Calculated properties

According to r2SCAN+rVV10, RuCoPd2Si8 [P4mm] has a calculated VBM–CBM gap of 0.00 eV.

According to PBE, Zr2CoNiIn [Cmmm] has a calculated VBM–CBM gap of 0.00 eV.